- monoclinic C8H4N2O2 (P21/c): r2SCAN+rVV10 average on-site force constant of C 809 N/m, average on-site force constant of H 229 N/m, average on-site force constant of O 492 N/m, average on-site force constant of N 611 N/m
- 3C-SiC (F-43m), at 300 kelvin: r2SCAN 3rd-order/2nd-order force ratio in percent for thermal displacements with classical statistics 10, 100 × τ_4ph⁻¹/τ_total⁻¹ for heat-carrying modes 1, percentage of lattice thermal conductivity from wave-like tunnelling 1
- hexagonal LaMg2ZnP3 (P63/mmc): r2SCAN √⟨u_c²⟩ of La at 298 K 0.089 Å, rms vibrational amplitude of lanthanum in a direction perpendicular to c at 298 K 0.075 Å, √⟨u_c²⟩ of Mg at 298 K 0.087 Å, rms vibrational amplitude of magnesium in a direction perpendicular to c at 298 K 0.102 Å, √⟨u_c²⟩ of Zn at 298 K 0.153 Å, rms vibrational amplitude of zinc in a direction perpendicular to c at 298 K 0.104 Å
- tetragonal BaAu2S2 (I41/amd): r2SCAN+rVV10 average linear thermal expansion coefficient at 300 K 9.2 ppm/°C, mean coefficient of linear thermal expansion from 300 to 1000 K 9.6 ppm/°C, fully quasi-harmonic thermal expansion coefficient at 300 K 9.9 ppm/°C, Gruneisen constant at 300 K 0.75, (∂P/∂T)_V at 300 K 1.1 MPa/K, zero-point lattice expansion ΔV/V 0.31 % of volume
- orthorhombic YPd2Si (Pnma): r2SCAN plasma frequency 2.4 eV, Fermi velocity v_F (rms) 0.34 ×10⁶ m/s, Fermi-level density of states g(E_F) summed over spin 0.35 per eV per atom, electron–phonon coupling constant λ 0.34, transport EPC parameter 0.34, λ_tr-weighted median phonon energy 13 meV
- triclinic FeMo3S4 (P-1): r2SCAN ω_max 410 1/cm, maximum ω_LO(Γ) 410 1/cm, phonon band centre 249 1/cm, first-moment Debye temperature 477 K, widest phononic band gap 11 1/cm, ZPE 46.2 meV atom⁻¹
- monoclinic BaCa(BO3)F (Cm): r2SCAN frequency of the strongest IR mode 1222 1/cm, maximum IR mode intensity 1058 km/mol, IR intensity summed over all modes 4320 km/mol, highest polar LO phonon frequency 1324 1/cm
- thortveitite-type Er2Si2O7, electrons in the conduction band: HSE06 maximum S²σ/τ at 300 K 2.9 ×10¹⁰ W/(m K² s), maximum S²σ/τ at 600 K 8.0 ×10¹⁰ W/(m K² s), maximum S²σ/τ at 900 K 14 ×10¹⁰ W/(m K² s)
- monoclinic LaAuO3 (P21/m), at 300 kelvin: r2SCAN median phonon MFP for thermal transport 58 nm, median v_g (heat carriers) 2.1 km s⁻¹, κ-weighted median phonon relaxation time 25 ps
- rhombohedral MgTiF6 (R-3), at 600 kelvin: r2SCAN ω at 50% κ_ph accumulation 103 1/cm, ω at 90% κ_ph accumulation 393 1/cm
- hexagonal SmAuSn (P63mc): r2SCAN + SOC (remark: The undoped crystal's own electrons and holes change the coefficient by 10 μV/K or more up to 10²⁰ per cm³ at 300 K, up to 10²⁰ at 600 K and up to 10²⁰ at 900 K, and the second set's often at heavier doping and lower temperature too. Those values, of which some even have their sign reversed, hang on the overlap, and on giving electrons and holes the same relaxation time. r2SCAN can close a real gap. In the DFT code and without spin-orbit coupling, HSE06 gives these bands no gap) undoped Seebeck coefficient at 300 K in the density-of-states scattering model 122 μV/K, undoped Seebeck coefficient at 600 K in the density-of-states scattering model 74 μV/K, undoped Seebeck coefficient at 900 K in the density-of-states scattering model 50 μV/K
- tetragonal CuHg2AlS4 (I-4): r2SCAN frequency of the strongest IR mode 412 1/cm, maximum IR mode intensity 1104 km/mol, IR intensity summed over all modes 2862 km/mol, highest polar LO phonon frequency 448 1/cm